* ordered Hf0.8Zr0.2Fe [P4/mmm]: MACE-MPA-0 (machine-learned potential) energy of formation -0.3 eV/atom
* InSH [Pm]: LDA (remark: doubtful: it includes the strain energy of another functional's geometry) energy of formation -0.4 eV/atom
* Sn2C3 [Imma]: r2SCAN+D3(BJ) energy of formation 1.1 eV/atom
* SnFe5 [C2/m], FM ordering: PBEsol energy of formation 0.0 eV/atom
* C12H4F4Cl2O2 [P-1]: optPBE-vdW energy of formation -0.5 eV/atom
* AlCuRu2 [P4/mmm]: PET-OMat-S (machine-learned potential) energy of formation -0.1 eV/atom
* Ir3Pt5 [P4/mmm]: SevenNet-l3i5 (machine-learned potential) energy of formation 0.0 eV/atom
* CaCu2GeSe4 [I-4]: SOGGA (remark: doubtful: it includes the strain energy of another functional's geometry) energy of formation -0.5 eV/atom
* AuCo3Hf4 [Pm]: BEEF-vdW energy of formation -0.4 eV/atom
* SnCd5S5Te [P3m1]: LDA (remark: doubtful: it includes the strain energy of another functional's geometry) energy of formation -0.5 eV/atom
* Zr4HfC4As [I4/mmm]: N12 energy of formation -0.7 eV/atom
* SrTaF7 [P21/m]: r2SCAN energy of formation -3.8 eV/atom
* Li2GeTe3 [Imm2]: vdW-DF-C09 energy of formation -0.5 eV/atom
* CaZrSiGeO7 [P1]: LDA (remark: doubtful: it includes the strain energy of another functional's geometry) energy of formation -3.1 eV/atom
* MnFeCo3Ni2Pd [C2/m]: PET-OMat-S (machine-learned potential) energy of formation 0.0 eV/atom
* Al2RhNi [Fm-3m]: PBEsol energy of formation -0.8 eV/atom
* La2GdO4Cl [P4/mmm]: PBEsol energy of formation -3.3 eV/atom
* Ag7Ni [Fm-3m]: LDA (remark: doubtful: it includes the strain energy of another functional's geometry) energy of formation 0.1 eV/atom
* In3B3N4Sb2 [Amm2]: rev-vdW-DF2 energy of formation 0.1 eV/atom
* Mn2RuGa [P4/mmm]: PBEsol (remark: not the ground state) energy of formation 0.0 eV/atom
* Mn6NiBi2 [P-62m]: PET-OMat-S (machine-learned potential) (remark: doubtful: it relaxed to a cell whose proportions differ from the given one's by over 8%) energy of formation 0.4 eV/atom
* Ca4Rh2Au2CN [I4/mmm]: MACE-MPA-0 (machine-learned potential) energy of formation -0.6 eV/atom
* HfNI [P4/nmm]: SevenNet-0 (machine-learned potential) (remark: doubtful: it includes the strain energy of another functional's geometry) energy of formation -1.5 eV/atom
* Nb5C4N [R-3m]: PET-OMat-S (machine-learned potential) energy of formation -0.6 eV/atom
* HfTi3C2Se2 [P3m1]: MS-PBEl energy of formation -1.1 eV/atom
* PbSO3 [P21/m]: LDA energy of formation -1.7 eV/atom; vs experiment: PbSO3 (phase not stated): formation enthalpy -669.9 kJ/mol (298 K)
* In4TeSeS2 [P1]: SevenNet-0+D3(BJ) (machine-learned potential) energy of formation -0.5 eV/atom
* LiAgBa2Te2F2 [P-4m2]: PBEsol energy of formation -2.2 eV/atom
* Bi2S2Se [Pnnm]: HSE06 (remark: doubtful: it includes the strain energy of another functional's geometry) energy of formation -0.3 eV/atom
* C6H5FN2O2 [P21/c]: r2SCAN+D3(BJ) energy of formation -0.2 eV/atom
* MoTi5CrN7 [R3m]: BEEF-vdW (remark: doubtful: it includes the strain energy of another functional's geometry) energy of formation -1.2 eV/atom
* Mn2Co2Pd2GaAl [P-4m2]: PET-OMat-S (machine-learned potential) energy of formation -0.4 eV/atom